Calculated properties

| compound | symmetry | method | average distance d_avg from Sb to the 6 nearest atoms [Å] |
|---|---|---|---|
| Au3CuSb4 | P2/m | DFT (r2SCAN) | 2.871 |